| compound | space group | method | remark | refractive index | birefringence |
|---|---|---|---|---|---|
| orthorhombic lanthanum gallate | Pnma | r2SCAN | of the electrons alone, at long wavelengths | 2.15 | 0.0355 |